DFT results

Crystal  Symmetry  System  Theory  Remark  Result
(110)-oriented Ag5Ba3 surface  Cmcm, orthorhombic  8.9 Å thick film  r2SCAN  -  density of states within about 0.2 eV of the Fermi energy 0.547 states/eV per atom
HgPH3  P2_1/m, monoclinic  -  r²SCAN+rVV10  -  a-axis lattice constant 5.212 angstrom; b 5.141 angstrom; c-axis length 6.676 angstrom; ρ_calc 4.491 g/cc; average nearest-neighbor distance ⟨dNN⟩ 1.713 angstrom; lattice angle β of the conventional cell 104.1 degrees
CaPt2In  P63/mmc  (10-10) surface, 3.9 Å film  HSE06  doubtful  density of states within about 0.2 eV of the Fermi energy 0.503 states/eV per atom
Sc5Bi3O4S8  Imm2  -  LDA  doubtful: it includes the strain energy of another functional's geometry  Bi2OS2–Sc2OS2 mixing energy (P4/nmm endmembers as reference) 71.06 meV per atom
Al3V2  C2/m, monoclinic  neutral Al-on-vanadium antisite defect, calculated in a cell of 30 atoms  PBEsol  -  density of states within about 0.4 eV of the Fermi energy 0.504 states/eV per atom
InNH5OF4  P-1, triclinic  neutral F-site vacancy (site 3 of 4), calculated in a cell of 24 atoms  r2SCAN  -  average outward relaxation of the first-neighbor shell around the defect -0.172 angstrom
Ca3MgO4  Pmmm  neutral Mg vacancy, 32-atom cell  LAK  -  total spin magnetic moment of the cell 1.999 μ_B; highest spin moment of any atom 0.260 μ_B
Ti2As  P31m, trigonal  substitutional Hf impurity at the Ti site (11-fold site), site fraction 1/18  PBEsol  -  density of states within about 0.4 eV of the Fermi energy 0.958 states/eV per atom
Pd2Ca3  P4/mbm, tetragonal  neutral interstitial B atom, calculated in a cell of 30 atoms  HSE06  -  density of states within about 0.4 eV of the Fermi energy 0.402 states/eV per atom
AlCa2Si  -  film with its surfaces parallel to the (010) planes, roughly 11 angstroms thick, using the ordered phase's crystallographic axes, outermost calcium atoms replaced by strontium  HISS  -  calculated band-gap energy 0.00 eV
BeAg2SiTe2Se2  C2  -  SevenNet-l3i5 (machine-learned potential)  -  B0 43 GPa
IrFeV6  Pm-3, cubic  substitutional Co impurity at the Fe site, site fraction 1/4  LDA  -  density of states within about 0.4 eV of the Fermi energy 0.867 states/eV per atom
(0001)-oriented Co2Y3 surface  P-3m1, trigonal  11.6 Å thick film  PET-OMat-S (machine-learned potential)  -  γ_surf 0.58 J m-2
Pd6Ag5Bi  Cmmm  (010) surface, 12.5 Å film  r2SCAN  -  average nearest-neighbor distance ⟨dNN⟩ 2.758 angstrom; slab thickness between the outermost nuclei 11.11 angstrom; shortest interatomic contact 2.706 angstrom
Ag14NiCo  Cmmm, orthorhombic  -  PET-OMat-S (machine-learned potential)  -  arithmetic mean of the Voigt and Reuss shear moduli 25.99 GPa; Hill-averaged Young's modulus 71.54 GPa; ω_max(Γ) of the simulation cell 186.7 1/cm; NiAg7–CoAg7 mixing energy (I4/mmm endmembers as reference) 1.104 meV per atom; Voigt-Reuss-Hill Poisson ratio ν_VRH 0.376; longitudinal sound speed in the polycrystalline material 3.628 km s⁻¹
Ni4PtCo2  Imm2, orthorhombic  -  PBEsol  without LO-TO splitting  highest phonon wavenumber at q = 0 (without LO–TO splitting) 275 1/cm